Simulation summary

At the DFT (r2SCAN) level, PbUO4 (Pbcm) shows a volume of 15 Å³/atom. At the PBEsol level, Si: the Si(001) surface with 1 Al and 2 O added, structure 913dd7 shows an energy from the start of -0.09 eV.